First-principles data

vdW-DF gives AgCuCo (I4mm) (at 3 GPa) a mean atomic volume of 14.0 Å3/atom. GFN1-xTB (tight binding) predicts that ordered W0.5Mo0.5Se1.75Te0.25 (P3m1) has a mean atomic volume of 19.2 Å3/atom. PBE+D3(BJ) predicts that MoReS2Te2 (P3m1) (-0.8% biaxial strain in the (0001) plane) has a mean atomic volume of 19.7 Å3/atom. DFT-PBEsol gives CuCoNb (Imma) (-1.2% uniaxial strain along [001]) a mean atomic volume of 12.7 Å3/atom. DFT-PBEsol predicts that Co3Ni4Cu3 (P3m1) (+1% biaxial strain in the (0001) plane) has a mean atomic volume of 10.8 Å3/atom. DFT-r2SCAN gives ordered Si2.5Ge0.5P4 (Pm) a mean atomic volume of 20.5 Å3/atom. DFT-PBEsol gives ordered Mg0.375Cd0.125Zn0.5O (Pm) a mean atomic volume of 12.4 Å3/atom. EAM (force field) gives WTi (Cmmm) (-1% biaxial strain in the (001) plane) a mean atomic volume of 16.6 Å3/atom. DFT-PBEsol gives ordered Hf0.25Zr0.75O2 (P-4m2) (-0.8% biaxial strain in the (110) plane) a mean atomic volume of 10.9 Å3/atom. rVV10 gives Al2InP3 (P3m1) a mean atomic volume of 20.2 Å3/atom. DFT-r2SCAN predicts that ordered CuIn0.5Ga0.5O2 (P-3m1) has a mean atomic volume of 12.3 Å3/atom. MACE-MPA-0 (machine-learned potential) predicts that WC-type hafnium monosulfide has a mean atomic volume of 17.2 Å3/atom.